Simulation summary

We ran DFT-LDA on a superlattice of alternating (111) layers of perovskite CaTiO3 and CaHfO3 (alternating 3 and 1 cation planes, zero stress) (remark: not checked against measurements) and found that its energy with respect to 0.75 CaTiO3 + 0.25 CaHfO3 in their perovskite phases is 49.2 meV per formula unit.